Calculated properties

Crystal & Theory & Remark & Result \\
\hline
the reaction RuCl4* + SiH3* → RuCl3* + SiH3Cl* on Ru(0001) & harmonic transition-state theory on RPBE//rev-vdW-DF2 & only an estimate, as no saddle converged; a reactant or product has no intact minimum; further bonds break past the saddle & log₁₀(k1/s⁻¹), forward step, per site with θ = 1 for each adsorbed reactant, T = 200 °C 1.4; log₁₀(k1/s⁻¹), forward step, per site with θ = 1 for each adsorbed reactant, T = 300 °C 3.4; log₁₀(k1/s⁻¹), forward step, per site with θ = 1 for each adsorbed reactant, T = 400 °C 4.9 \\
elementary step Mo(CH2CHCH2)* + * → Mo(CH2CCH2)* + H* on Mo(111) & harmonic transition-state theory on RPBE//rev-vdW-DF2 & - & 200 °C forward rate constant, log10(k/s⁻¹) 3.3; 300 °C forward rate constant, log10(k/s⁻¹) 4.9; 400 °C forward rate constant, log10(k/s⁻¹) 6.1; log10 of the reverse rate constant in s⁻¹ at 300 °C, per site at unit coverages 5.3 \\
reaction CNC(CH3)NC* + O* → CNC(CH2)NC* + OH* on the Rh(111) surface & harmonic transition-state theory on rev-vdW-DF2 & this method missed its lab check on barriers & log₁₀(k1/s⁻¹), forward step, per site with θ = 1 for each adsorbed reactant, T = 200 °C -2.9; log₁₀(k1/s⁻¹), forward step, per site with θ = 1 for each adsorbed reactant, T = 300 °C -0.2; log₁₀(k1/s⁻¹), forward step, per site with θ = 1 for each adsorbed reactant, T = 400 °C 1.6; log10 of the reverse rate constant in s⁻¹ at 300 °C, per site at unit coverages 8.5 \\
IrO(a) → Ir(a) + O(a) dissociation step on the Ir(111) facet & harmonic transition-state theory on optB88-vdW//rev-vdW-DF2 & the same calculation in rev-vdW-DF2 missed its lab check on barriers; a much lower path may exist & 200 °C forward rate constant, log10(k/s⁻¹) -5.4; 300 °C forward rate constant, log10(k/s⁻¹) -2.3; 400 °C forward rate constant, log10(k/s⁻¹) -0.1; log10 of the reverse rate constant in s⁻¹ at 300 °C, per site at unit coverages 6.8 \\
surface reaction CHOH(a) → COH(a) + H(a) on the Si termination of hexagonal MoSi2(10-11) & harmonic transition-state theory on optB88-vdW//rev-vdW-DF2 & the same calculation in rev-vdW-DF2 missed its lab check on barriers; the barrier may be too low, as DFT didn't follow the whole path & 200 °C forward rate constant, log10(k/s⁻¹) 6.0; 300 °C forward rate constant, log10(k/s⁻¹) 7.3; 400 °C forward rate constant, log10(k/s⁻¹) 8.2; log10 of the reverse rate constant in s⁻¹ at 300 °C, per site at unit coverages 7.2 \\
CH3CCHCH_ad → CH2CCHCH_ad + H_ad on PtSi (011) (Si-terminated, axes b < a < c) & harmonic transition-state theory on rev-vdW-DF2 & this method missed its lab check on barriers & 200 °C forward rate constant, log10(k/s⁻¹) 1.9; 300 °C forward rate constant, log10(k/s⁻¹) 3.8; 400 °C forward rate constant, log10(k/s⁻¹) 5.1; log10 of the reverse rate constant in s⁻¹ at 300 °C, per site at unit coverages 1.9 \\